TiAlAs₂ (Cmc2₁, orthorhombic) by r2SCAN+rVV10 -> volume per atom 20 Å^3/atom
K₁₅Zr₈ClO₂₄ (P1, triclinic) by HSE06 -> volume per atom 18 Å^3/atom